Simulation summary

| Compound | System | Functional | Remark | ¹⁷O quadrupolar coupling constant C_Q [MHz] | EFG asymmetry parameter η |
|---|---|---|---|---|---|
| a-InGaZnO₄ at a low density of 5.24 g/cm³ | O atom (neighbours Ga at 1.81 Å (which has 4 O), Zn at 1.93 Å (5 O), In at 2.20 Å (4 O); 2.78 Å from the defect) at interstitial H (charge -1; as H on metal; nearest metals In at 1.8 Å, In at 2.8 Å, Ga at 3.0 Å, Zn at 3.2 Å and In at 3.3 Å) | LAK on r2SCAN geometries | such values missed their lab check; a learned potential made the glass; usually not the lowest form at this charge; includes a lasting rearrangement of the glass | 4.02 | 0.82 |